Computed values

Q: What does PBEsol on r2SCAN geometries give for Na_Hf substitutional defect in amorphous Hf41Si11N48 (mean over sites) (remark: not checked against measurements; a learned potential made the glass)?
A: The substitution energy (against bulk Na and bulk Hf) is 2.39 eV.

Task: estimate the RPBE on r2SCAN geometries result for Pt_Zr substitutional defect in amorphous Zr41Si11N48 (mean over sites) (remark: not checked against measurements; a learned potential made the glass).
Answer: substitution energy (against bulk Pt and bulk Zr) 2.65 eV

Q: What does rev-vdW-DF2 give for substitutional S at the Si site 5.0 Å below the Si/Ti-terminated TiSi(210) surface (axes b < c < a) (remark: this method missed its lab check on pure metals)?
A: The substitution energy (S taken from gaseous H2S minus H2, Si returned to solid Si) is -0.03 eV.

Q: What does BEEF-vdW on rescaled rev-vdW-DF2 geometries give for substitutional Ir at the Si site 2.6 Å below the Si/Ti-terminated Ti5Si3(0001) surface (remark: the same calculation in rev-vdW-DF2 missed its lab check on pure metals; not fully relaxed)?
A: The substitution energy (Ir taken from solid Ir, Si returned to solid Si) is 0.45 eV.

Q: What does RPBE on rescaled rev-vdW-DF2 geometries give for Pd in place of one Ti atom 0.2 Å below the TiN(100) surface (remark: the same calculation in rev-vdW-DF2 missed its lab check on pure metals)?
A: The substitution energy (Pd taken from solid Pd, Ti returned to solid Ti) is 4.39 eV and the segregation energy (from the like site 4.2 Å deep, negative if this site is favored) is -1.52 eV.

Task: estimate the BEEF-vdW on rescaled rev-vdW-DF2 geometries result for In_Mo in MoSi2(10-11) (hexagonal, Si termination, site depth 2.4 Å) (remark: the same calculation in rev-vdW-DF2 missed its lab check on pure metals; metastable, as a structure with a displaced host atom lies over 1 eV lower).
Answer: substitution energy (In taken from gaseous InH3 minus 3/2 H2, Mo returned to solid Mo) 2.23 eV and segregation energy (from the like site 4.6 Å deep, negative if this site is favored) -0.59 eV

Task: estimate the RPBE on rescaled rev-vdW-DF2 geometries result for the Al-terminated Al3Ti(110) slab with Rh substituted at one Al site 1.1 Å below the surface (remark: the same calculation in rev-vdW-DF2 missed its lab check on pure metals).
Answer: substitution energy (Rh taken from solid Rh, Al returned to solid Al) -0.40 eV and segregation energy (from the like site 4.0 Å deep, negative if this site is favored) -0.71 eV

Task: estimate the RPBE on r2SCAN geometries result for Mg on W's site in amorphous W50Si20N30 (mean over sites) (remark: not checked against measurements; a learned potential made the glass).
Answer: substitution energy (against bulk Mg and bulk W) 0.03 eV

Task: estimate the BEEF-vdW on rescaled rev-vdW-DF2 geometries result for Nb in place of one Si atom in the top plane of the Si-terminated IrSi(011) surface (axes b < a < c) (remark: the same calculation in rev-vdW-DF2 missed its lab check on pure metals).
Answer: substitution energy (Nb taken from solid Nb, Si returned to solid Si) 1.33 eV

Task: estimate the r2SCAN+rVV10 on rescaled rev-vdW-DF2 geometries result for substitutional Zn on a top-layer Si site of the Si/Ti-terminated C54 TiSi2(131) surface (axes a < b < c) (remark: the same calculation in rev-vdW-DF2 missed its lab check on pure metals).
Answer: substitution energy (Zn taken from solid Zn, Si returned to solid Si) 0.66 eV and segregation energy (from the like site 4.6 Å deep, negative if this site is favored) -0.43 eV

Q: What does RPBE on rescaled rev-vdW-DF2 geometries give for Pd in place of one W atom 1.2 Å below the Si-terminated tetragonal WSi2(112) surface (remark: the same calculation in rev-vdW-DF2 missed its lab check on pure metals)?
A: The substitution energy (Pd taken from solid Pd, W returned to solid W) is 0.40 eV and the segregation energy (from the like site 5.1 Å deep, negative if this site is favored) is -0.82 eV.

Q: What does r2SCAN+rVV10 on rescaled rev-vdW-DF2 geometries give for a single As-for-Si substitution 3.8 Å under the mixed Co–Si termination of CoSi2(110) (remark: the same calculation in rev-vdW-DF2 missed its lab check on pure metals)?
A: The substitution energy (As taken from gaseous AsH3 minus 3/2 H2, Si returned to solid Si) is 0.14 eV.